We ran r²SCAN with semicore states on an O atom (bonded to 2 In and 1 Zn at 1.93 to 2.12 Å) (the lower in coupling of 2 such) in indium zinc oxide (amorphous, 2 In per 1 Zn) (pristine, quenched model 8) (remark: such values missed their lab check; a learned potential made the glass) and found that its electric quadrupole coupling constant C_Q of the O-17 nucleus is 3.95 MHz.
When an O atom (bonded to 1 Ga and 3 Zn; 3.79 Å from the defect) at an O vacancy holding one H (charge +1; as H on metal; the missing O was bonded to 1 Ga and 2 Zn; nearest metals Ga at 1.7 Å, Zn at 1.9 Å, Zn at 3.3 Å, Zn at 3.3 Å and Ga at 3.3 Å) in gallium zinc oxide (amorphous, 1 Ga per 2 Zn) is calculated with HSE06 on r²SCAN geometries (remark: such values missed their lab check; a learned potential made the glass), the electric quadrupole coupling constant C_Q of the O-17 nucleus is -2.40 MHz.
When an O atom (bonded to 1 In and 2 Ga at 1.86 to 2.09 Å) in indium gallium oxide (amorphous, 1 In per 5 Ga) (pristine, quenched model 4) is calculated with r²SCAN with semicore states (remark: such values missed their lab check; a learned potential made the glass), the electric quadrupole coupling constant C_Q of the O-17 nucleus is 5.15 MHz.
When an O atom (bonded to 2 In and 1 Ga; to 3 In and 1 Ga without the defect; 2.47 Å from the defect) at an O vacancy holding one H (charge -1; as H on metal; the missing O was bonded to 1 In and 2 Ga; nearest metals Ga at 1.6 Å, In at 1.7 Å, Ga at 2.1 Å, In at 3.5 Å and In at 3.6 Å) in a-In–Ga–Zn–O with cation ratio In:Ga:Zn = 4:1:1 is calculated with r²SCAN (remark: such values missed their lab check; a learned potential made the glass; it may ionize in a larger cell; metals trap two of the electrons, and in HSE06 such forms are almost never as stable as charge +1), the electric quadrupole coupling constant C_Q of the O-17 nucleus is 3.76 MHz and the EFG tensor asymmetry is 0.51.
We ran LAK on r²SCAN geometries on an O atom (bonded to 2 In, 1 Ga and 1 Zn at 2.04 to 2.24 Å) in a-In–Ga–Zn–O with cation ratio In:Ga:Zn = 1:3:6 (pristine, quenched model 6) (remark: such values missed their lab check; a learned potential made the glass) and found that its electric quadrupole coupling constant C_Q of the O-17 nucleus is 2.38 MHz.
We ran r²SCAN with semicore states on an O atom (bonded to 4 Zn at 1.91 to 2.08 Å) in amorphous Ga-Zn oxide (Ga:Zn = 1:5) (defect-free, quenched sample 3) (remark: such values missed their lab check; a learned potential made the glass) and found that its electric quadrupole coupling constant C_Q of the O-17 nucleus is -2.66 MHz.
We ran r²SCAN on an O atom (bonded to 2 In and 2 Ga; 2.59 Å from the defect) at an O vacancy (charge 0; the missing O was bonded to 1 In and 2 Ga; nearest metals In at 1.7 Å, Ga at 1.8 Å, Ga at 2.6 Å, Ga at 3.1 Å and In at 3.8 Å) in a-In–Ga–Zn–O with cation ratio In:Ga:Zn = 3:2:1 (remark: such values missed their lab check; a learned potential made the glass) and found that its electric quadrupole coupling constant C_Q of the O-17 nucleus is -3.26 MHz and its EFG tensor asymmetry is 0.55.
We ran r²SCAN on an O atom (bonded to 4 Zn; 3.47 Å from the defect) at an O vacancy (charge 0; the missing O was bonded to 3 Zn; nearest metals Zn at 1.5 Å, Zn at 1.7 Å, Zn at 1.7 Å, Zn at 2.9 Å and Zn at 3.2 Å) in amorphous In-Zn oxide (In:Zn = 1:2) (remark: such values missed their lab check; a learned potential made the glass) and found that its electric quadrupole coupling constant C_Q of the O-17 nucleus is 2.17 MHz and its EFG tensor asymmetry is 0.77.
We ran r²SCAN on an O atom (bonded to 4 Zn; 2.69 Å from the defect) at interstitial H (charge +1; as a hydroxyl; nearest metals Zn at 2.4 Å, Zn at 2.5 Å, Zn at 2.5 Å, Zn at 2.6 Å and Zn at 2.6 Å) in indium zinc oxide (amorphous, 1 In per 5 Zn) (remark: such values missed their lab check; a learned potential made the glass; includes a lasting rearrangement of the glass) and found that its electric quadrupole coupling constant C_Q of the O-17 nucleus is -1.56 MHz and its EFG tensor asymmetry is 0.46.
We ran LAK on r²SCAN geometries on an O atom (bonded to 1 In and 2 Ga; 2.46 Å from the defect) at an O vacancy holding one H (charge -1; as H on metal; the missing O was bonded to 1 In and 2 Ga; nearest metals In at 1.8 Å, Ga at 1.8 Å, Ga at 2.4 Å, Ga at 3.2 Å and Ga at 3.3 Å) in a-In–Ga–Zn–O with cation ratio In:Ga:Zn = 1:4:1 (remark: such values missed their lab check; a learned potential made the glass; metals trap two of the electrons, and in HSE06 such forms are almost never as stable as charge +1) and found that its electric quadrupole coupling constant C_Q of the O-17 nucleus is 4.11 MHz.
We ran LAK on r²SCAN geometries on an O atom (bonded to 3 In and 1 Ga at 1.80 to 2.52 Å) in amorphous InGaZnO4 (cooled at 3 K/ps) (defect-free, quenched sample 6) (remark: such values missed their lab check; a learned potential made the glass; the sign means little, as η is near 1) and found that its electric quadrupole coupling constant C_Q of the O-17 nucleus is -2.13 MHz.
When an O atom (bonded to 2 In and 1 Ga; 2.53 Å from the defect) at interstitial H (charge -1; as H on metal; nearest metals In at 1.7 Å, Ga at 2.7 Å, In at 2.8 Å, Ga at 2.8 Å and Ga at 3.4 Å) in indium gallium oxide (amorphous, 1 In per 1 Ga) is calculated with r²SCAN (remark: such values missed their lab check; a learned potential made the glass; usually not the lowest form at this charge), the electric quadrupole coupling constant C_Q of the O-17 nucleus is 5.25 MHz and the EFG tensor asymmetry is 0.80.